crystal  symmetry  theory  spectral width of the hyperbolic regime [eV]  average interband contribution to Im(ε) in the 800–2500 nm range
Co3Pt  Cmmm  r²SCAN  0.00  44
Y2Ru3Pd  R-3m  r²SCAN  0.00  58
Mg3Ag2Zn2Ga4  P-3m1  r²SCAN  0.00  45
Ni2RhSb  P4/mmm  r²SCAN  0.00  46
Mg6InGa5  Immm  r²SCAN  0.05  22
Pt2RhIn  P4/mmm  r²SCAN  0.00  34
Y6InS4  Cmcm  r²SCAN  0.00  31
Sr3Cu4Au2  C2/m  r²SCAN  0.00  17
ErNiP  P63/mmc  r²SCAN  0.00  16
Lu3Pd4  R-3  r²SCAN  0.00  47
HfZr2In  P4/mmm  r²SCAN  0.00  49
Nb3NiB7  Cmcm  r²SCAN  0.00  43
Ti2NbPd  P4/mmm  r²SCAN  0.00  54
Sc7Mg2  P-31m  r²SCAN  0.00  40
Ti6NSe2  C2/m  r²SCAN  0.00  43
Cu5Ga4  P-1  r²SCAN  0.00  48
LaAu3Si  I4mm  r²SCAN  0.00  31
BaPtCuIn5  Imm2  r²SCAN  0.00  44
BaPd3Bi  Imma  r2SCAN+rVV10  0.00  24
ScMg3Zr3  P63/m  r²SCAN  0.00  41
Ca2Pd4Ge3  Cmce  r²SCAN  0.00  40
MgPd2Al2  P4/mbm  r²SCAN  0.00  24
Ba2MgZn4In3  P-4m2  r²SCAN  0.00  27
Mg3Rh2Pd  Cmmm  r²SCAN  0.00  23
Y4Pd3Al  Pmm2  r²SCAN  0.00  41
RhPdAl2  P4/mmm  r²SCAN  0.00  17
YMg4Zn  Pmma  r²SCAN  0.00  49
La6As3P2Se  C2/m  r2SCAN+rVV10  0.00  0.95
LaMgCu  P-62m  r²SCAN  0.00  44
Hf2NbN3  C2/m  r²SCAN  0.00  38
LaZn2Ga  Amm2  r²SCAN  0.00  45
HfTi4Zn  P4/mmm  r²SCAN  0.00  38